compound & symmetry & case & theory & remark & result \\
\hline
β-Si$_{3}$N$_{4}$(0001) with surface group densities of 6.0 nm⁻² (OH) and 6.0 nm⁻² (NH) & - & reaction Hacac → acac* + H* (by O-H scission, opening one of the surface's Si-N bonds; Hacac = acetylacetone (enol)), surface cell area 1.50 nm² & HSE06-D3(BJ)//r²SCAN+rVV10 & r2SCAN+rVV10 missed its lab check on barriers; the slab has a lower form & activation energy from the adsorbed state 2.17 eV; transition-state level, with the zero of energy at the separated reactants 1.39 eV \\
monoclinic HfO2 & P21/c & Cr on Hf's site, charge +1, spin 1/2, about C1 symmetry, nucleus: Hf with 7 O at 2.05 to 2.28 Å, 3.32 Å from the atom with the most spin & DD-PBE0 on HSE06 geometries & - & net unpaired spin inside the atomic Voronoi polyhedron 0.003 electrons \\
Al$_{2}$O$_{3}$ & - & Al knock-on, corundum phase, 190 atoms, 0 K, recoil atom 6-fold coordinated by O, initial velocity at ≈3° to [10$\bar{1}$0] and 37° to the vector toward a coordinating atom, along a line passing 0.6 Å from the Al atom 2.7 Å in front & r²SCAN molecular dynamics & not checked against measurements & E$_{stored}$ (relaxed defects, E$_{PKA}$ = 88.7 eV) 7.78 eV \\
h-BN-like GaN with 8.33% La substitution on the cation sublattice, layers constrained to be planar & - & zero stress, one Ga$_{44}$La$_{4}$N$_{48}$ special quasirandom structure (SQS) & r²SCAN+rVV10 & not checked against measurements & lattice parameter a 3.377 angstrom; lattice parameter c 4.818 angstrom \\
gas-phase ion-pair formation e⁻ + Ru(CO)(NH3) → Ru(NH3)⁻ (as loosely held pieces) + CO⁺ + e⁻ & - & - & B2GP-PLYP-D3(BJ)//ωB97X-D3(BJ) & not checked against measurements & E$_{th}$ (thermochemical, 0 K) 16.40 eV \\
wurtzite-structure Al$_{0.67}$Sc$_{0.33}$N with 8.33% of its cation sites occupied by La & - & (0001) film, -3% biaxial strain, one Al$_{28}$Sc$_{16}$La$_{4}$N$_{48}$ SQS & DFT (r2SCAN) & the same calculation in r2SCAN+rVV10 missed its lab check & high-frequency dielectric constant perpendicular to the c axis 5.45; ε∞ (E ∥ c) 5.55 \\
diamond cubic Si & No. 227 & Se-Al pair ($\mathrm{Se_{Si}}$–$\mathrm{Al_{Si}}$), charge +1, atom: Si with 3 Si at 2.35 to 2.36 Å and 1 Se at 2.48 Å, 2.5 Å from the defect & PBEsol ΔSCF on r²SCAN geometries & such values missed their lab check; one k-point can split like atoms by about 0.3 eV; the frozen core may make Si's shifts 10 to 20% too large; less sure, as charge may have moved towards the hole & Si 2p core-level binding energy shift from the defect-free crystal 1.04 eV \\
GeH4 adsorbed on Ru(0001), with a quarter layer of O in hcp hollows (2×2) & - & coverage 0.99 per nm², reacted: split into GeH3 (on Ru) and H (on Ru), 1 Ge-H bond opened & vdW-DF2 & not checked against measurements & ΔE$_{ads}$, reactive, from the gas phase (exothermic < 0) -0.90 eV \\
the gas-phase dissociation nPrOH → CH2CH2OH + CH3 & - & parent molecule: 1-propanol & B2GP-PLYP-D3(BJ)//ωB97X-D3(BJ) & not checked against measurements & bond dissociation energy at 0 K 3.70 eV \\
In-Zn-O in the amorphous phase (In:Zn at. ratio 5:1) & - & In atom (bonded to 5 O; to 6 O without the defect; 2.74 Å from the defect) at an O vacancy holding two H (charge 0; as two H on metals; the missing O was bonded to 4 In and 1 Zn; nearest metals Zn at 1.7 Å, In at 2.4 Å, In at 2.6 Å, In at 2.7 Å and In at 2.7 Å) & DFT (r2SCAN) & not checked against measurements; a learned potential made the glass; with the core hole its sign may differ & initial-state chemical shift of the In 1s binding energy from its mean in the defect-free film 0.39 eV; In 1s binding energy shift in the initial-state approximation, relative to the same atom without the defect 0.11 eV \\
bare W(110) slab & - & MoCl5 adsorbed on a full inhibitor layer of trimethoxy(phenyl)silane (bound by SiPh(OMe)3 → SiC9H13O3* + ½ H2; 1.3 per nm²), less one molecule per cell,, surface cell area 1.48 nm² & transition-state theory on rev-vdW-DF2//r²SCAN+rVV10 & not checked against measurements; with estimated vibrations & Arrhenius activation energy E$_{a}$,des for desorption of the intact molecule, T = 400 °C 6.18 eV; log10 of the first-order rate constant for molecular desorption in s⁻¹ at 250 °C -40.9; log10 of the first-order rate constant for molecular desorption in s⁻¹ at 400 °C -27.6; log10 of the first-order rate constant for molecular desorption in s⁻¹ at 550 °C -19.2 \\
low quartz (SiO$_{2}$) & - & O-Ge pair ($\mathrm{O_{i}}$–$\mathrm{Ge_{Si}}$), net charge -2 e & DFT (r2SCAN) & such values missed their lab check; the frozen core may make Si's shifts 10 to 20% too large & initial-state Si 2p core-level binding energy shift relative to the pristine crystal for an atom 1.2 Å from the defect center -2.74 eV; initial-state Si 2p core-level binding energy shift relative to the pristine crystal for an atom 2.6 Å from the defect center -2.16 eV; initial-state Si 2p core-level binding energy shift relative to the pristine crystal for an atom 3.3 Å from the defect center -1.85 eV \\
SiO$_{2}$-capped Si$_{0.75}$Ge$_{0.25}$(110) pseudomorphically strained to silicon & - & Ge atom (bonded to 2 Si at 2.38 to 2.39 Å and 2 Ge at 2.43 to 2.44 Å; 8.7 Å into the Si0.75Ge0.25 from the interface) in a stack & r²SCAN ΔSCF on HSE06 geometries & atoms' shifts narrowly missed their lab check; one small model of the interface & Ge 2p core-level shift with respect to the mean binding energy in the Si$_{0.75}$Ge$_{0.25}$ interior 0.03 eV \\
gaseous VMe3 & - & name: trimethylvanadium & ωB97M-V//ωB97X-D3(BJ) & - & spin multiplicity of the lowest electronic state 3 \\
an isolated pair of neutral P and Ag atoms & - & lowest electronic state found, relative to the separate atoms & scalar-relativistic ωB97M-V & not checked against measurements & interaction energy at a separation of 2 Å -0.952 eV; interaction energy at a separation of 2.2 Å -1.642 eV \\
Mo at the Σ11 (113)[1-10] symmetric tilt grain boundary in fcc Ir & - & substituting for Ir, 2.72 solute atoms per nm² & DFT (r2SCAN) & the solute's site lies off the boundary plane & closest Mo-Ir approach 2.64 angstrom; molybdenum solute charge by Bader partitioning 1.23 e; change in grain boundary normal expansion with respect to the clean boundary 0.01 angstrom \\
the gas-phase ligand exchange Rh(CH2CHCH2)3 + SiH3N(CH3)2 → Rh(CH2CHCH2)2(N(CH3)2) + SiH3CH2CHCH2 & - & - & PBE0-D3(BJ)//ωB97X-D3(BJ) & not checked against measurements & enthalpy of the singlet transition state for step 2 of 2 relative to the separated reactants at 298 K 121.8 kJ mol⁻¹ \\
an isolated pair of neutral Sb and Ba atoms & - & lowest electronic state found, relative to the separate atoms & scalar-relativistic CCSD(T) & not checked against measurements & interaction energy at a separation of 1 Å 331.4 eV; interaction energy at a separation of 1.1 Å 222.1 eV; interaction energy at a separation of 1.2 Å 152.7 eV; interaction energy at a separation of 1.3 Å 107.0 eV; interaction energy at a separation of 1.4 Å 75.69 eV; interaction energy at a separation of 1.5 Å 53.51 eV \\
gas-phase reaction Ga(dmap) → Ga + dmap & - & dmap: 1-dimethylamino-2-propoxo & r²SCAN-D4//PBE0-D3(BJ) & not checked against measurements & bond dissociation enthalpy at 298 K 401.4 kJ mol⁻¹ \\
t-Hf$_{0.5}$Zr$_{0.5}$O$_{2}$ (101) slab in vacuum (P42/nmc, 6 cation layers) & - & indexed on a 3.6 × 3.6 × 5.2 Å cell, Hf and Zr in alternate planes, bare, doped with 1 Si for Hf per 45 Å² cell, dopants in the second cation layer & r²SCAN+rVV10 & this method missed its lab check & silicon segregation energy ΔE$_{seg}$ (zero at the film center, negative = more stable) -0.040 eV per Si \\
two H trapped at one O vacancy in amorphous In–Zn–O with an In:Zn cation ratio of 1:3 & - & site average & HSE06 (relaxed in HSE06) + transition-state theory with r²SCAN prefactors & a learned potential made the glass; not checked against measurements; in r2SCAN it would probably ionise first at some sites; a larger cell would probably lower r2SCAN's barrier at most sites & log10(Γ/s⁻¹) of the minimum-barrier 2 H(metal) → H$_{2}$ transition, q = 0, T = 100 °C -2.8; log10(Γ/s⁻¹) of the minimum-barrier 2 H(metal) → H$_{2}$ transition, q = 0, T = 250 °C 1.8; log10(Γ/s⁻¹) of the minimum-barrier 2 H(metal) → H$_{2}$ transition, q = 0, T = 400 °C 4.4 \\
the gas-phase addition VOCl3 + H2O → V(OH)2Cl3 & - & - & ωB97M-V//ωB97X-D3(BJ) & - & Eckart tunnelling factor κ at 100 °C for the highest TS 4.3; Eckart tunnelling factor κ at 200 °C for the highest TS 2.3; Eckart tunnelling factor κ at 300 °C for the highest TS 1.7; Eckart tunnelling factor κ at 400 °C for the highest TS 1.5 \\
atomic Br adsorbed on Si/Ti-terminated C54-TiSi2(131) (axes a < b < c) & - & - & RPBE//rev-vdW-DF2 & the same calculation in rev-vdW-DF2 missed its lab check on binding energies & Gibbs adsorption energy within the harmonic approximation at 200 °C and 10 Pa -2.34 eV; Gibbs adsorption energy within the harmonic approximation at 300 °C and 10 Pa -2.14 eV; Gibbs adsorption energy within the harmonic approximation at 400 °C and 10 Pa -1.94 eV \\
zinc-blende AlP & No. 216 & Cu-on-Al substitution, [defect] = 1×10²⁰ cm⁻³, q = -2, ignoring scattering from mobile carriers & PBEsol (partly with r²SCAN force constants) + T-matrix and Boltzmann transport & the same calculation in r2SCAN missed its lab check on dopants that give free carriers; the defect's scattering is probably a little low & avg. phonon-defect scattering rate (ΔIFC only, f = 1 THz) 0.035 ns⁻¹; avg. phonon-defect scattering rate (ΔIFC only, f = 1.5 THz) 0.19 ns⁻¹; avg. phonon-defect scattering rate (ΔIFC only, f = 2 THz) 0.75 ns⁻¹; avg. phonon-defect scattering rate (ΔIFC only, f = 3 THz) 11 ns⁻¹; avg. phonon-defect scattering rate (ΔIFC only, f = 4 THz) 54 ns⁻¹; avg. phonon-defect scattering rate (ΔIFC only, f = 6 THz) 49 ns⁻¹ \\
bare (010) surface of β-Ga$_{2}$O$_{3}$ & - & reaction Ga* + HfCl4(g) → [1 Hf in Ga's place, with 1 Cl adsorbed]* + GaCl3(g) at a top Ga atom (originally bonded to 3 O), 1.37 nm² supercell & rev-vdW-DF2//r²SCAN+rVV10 & not checked against measurements; the surface is metastable, as it has a lower form & ΔE of the conversion reaction -2.12 eV \\
unmodified copper (111) & - & ordered monolayer of the phosphonic acid C8H19O3P (R-PO(OH)2 → RPO3* + H2, R = octyl) & r²SCAN+rVV10 on rev-vdW-DF2 geometries & not checked against measurements; a small difference, which magnifies errors & ΔE per added molecule (3.64 → 4.55 molecules/nm², ΔE < 0 favorable) -2.9 eV \\
amorphous phase of In-Ga-Zn-O with 1:4:1 cation stoichiometry & - & O atom (bonded to 2 Ga and 1 Zn; 2.77 Å from the defect) at an O vacancy holding two H (charge 0; as two H on metals; the missing O was bonded to 1 In and 2 Ga; nearest metals Ga at 2.1 Å, Ga at 2.4 Å, In at 2.5 Å, Ga at 2.9 Å and Ga at 3.3 Å) & DFT (r2SCAN) & such values missed their lab check; a learned potential made the glass; the sign means little, as η is near 1 & ¹⁷O QCC (C_Q) 5.04 MHz; asymmetry η$_{Q}$ of the quadrupole coupling tensor 0.94 \\
clean amorphous InGaZnO$_{4}$ surface & - & etch step CH3Cl(g) → CH3 (on 1 O) + Cl (on 2 Zn) (CH3Cl breaking its C-Cl bond), 1.16 nm² supercell & rev-vdW-DF2//r²SCAN+rVV10 & not checked against measurements; one patch of a glass that a learned potential made & adsorption energy before reaction (negative if bound) -0.84 eV; reaction energy referenced to the separated reactants -2.02 eV \\
splitting of the silicon model compound Si(SiH$_{3}$)$_{2}$(OH)-SiH$_{3}$ at the Si-Si bond by HF in water & - & explicit solvation by 2 further H2O, 1 mol dm⁻³ etchant, by an associative mechanism & B3LYP-D4/C-PCM & this method missed its lab check & ΔG(lower → upper point) at T = 25 °C using the barrier-determining pair from ωB97M-V 124.1 kJ mol⁻¹ \\
In-Ga-O in the amorphous phase (In:Ga at. ratio 1:1) & - & O atom (bonded to 1 In and 3 Ga at 1.88 to 2.33 Å), undefected host, quenched structure no. 4 & DFT (r2SCAN) & such values missed their lab check; a learned potential made the glass; the sign means little, as η is near 1 & ¹⁷O QCC (C_Q) -3.20 MHz; asymmetry η$_{Q}$ of the quadrupole coupling tensor 0.98 \\
non-polar orthorhombic (Pbcn) HfO2 with Sn on 25% of the cation sites & - & stress-free, one quasi-random Hf24Sn8O64 cell & DFT-LDA & not checked against measurements & shortest axis of the pseudocubic unit cell 4.859 angstrom; intermediate pseudocubic lattice parameter 5.151 angstrom; max(a$_{pc}$, b$_{pc}$, c$_{pc}$) 5.646 angstrom \\
NH$_{3}$* + Cl* → NH$_{2}$* + HCl* on HfN(100) (Hf/N termination) & - & - & harmonic transition-state theory on RPBE//rev-vdW-DF2 & the program warned about an electronic state; freeing the products takes more than this barrier; a lower minimum lies just before the saddle; a reactant or product has no intact minimum & log10 of the forward rate constant in s⁻¹ at 200 °C, per site at unit coverages -9.2; log10 of the forward rate constant in s⁻¹ at 300 °C, per site at unit coverages -5.5; log10 of the forward rate constant in s⁻¹ at 400 °C, per site at unit coverages -2.8 \\